crystal, space group, system, method, result
Zr2OsPtSb2, P-4m2, (112) surface, DFT-PBEsol, surface formation energy 1.78 J/m²
MgZn4O5, Imm2, -, DFT-r2SCAN, net magnetization 0.00 Bohr magnetons per atom
LiAl6Si, R-3m, -, r²SCAN+rVV10, volume 21.6 Å³/atom
Ag4MgCdGe2Te8, P-4, -, DFT-r2SCAN, shear modulus of elasticity 14 GPa; Young's modulus 38 GPa